transition-state theory with Eckart tunneling on ωB97M-V//ωB97X-D3(BJ) gives the gas-phase protolytic release of cyclopentadiene from CpTa(CO)4 by N2H4, leaving Ta(NH2NH)(CO)4 (remark: this method missed its lab check on rates) a log10 of the rate constant in cm³ molecule⁻¹ s⁻¹ (100 °C, high-pressure limit) of -34.8, a log10 of the rate constant in cm³ molecule⁻¹ s⁻¹ (200 °C, high-pressure limit) of -30.7, a log10 of the rate constant in cm³ molecule⁻¹ s⁻¹ (300 °C, high-pressure limit) of -27.9 and a log10 of the rate constant in cm³ molecule⁻¹ s⁻¹ (400 °C, high-pressure limit) of -26.0.

transition-state theory with Eckart tunneling on ωB97M-V//ωB97X-D3(BJ) gives the gas-phase ligand exchange Co(Me-amd)2 + BH3 → CoH(Me-amd) + BH2N(C(CH3)(NCH3))(CH3) (Me-amd: N,N'-dimethylacetamidinate) (remark: not checked against measurements; in ωB97M-V at 300 °C it's limited by collisions, so only an upper bound; a far lower saddle may exist; overstated, as the saddle lies below the reactants; the pair may be trapped as a complex; a second search found a slower path, over a saddle) a log10 of the rate constant in cm³ molecule⁻¹ s⁻¹ (100 °C, high-pressure limit) of -9.2, a log10 of the rate constant in cm³ molecule⁻¹ s⁻¹ (200 °C, high-pressure limit) of -9.2, a log10 of the rate constant in cm³ molecule⁻¹ s⁻¹ (300 °C, high-pressure limit) of -9.1 and a log10 of the rate constant in cm³ molecule⁻¹ s⁻¹ (400 °C, high-pressure limit) of -9.1.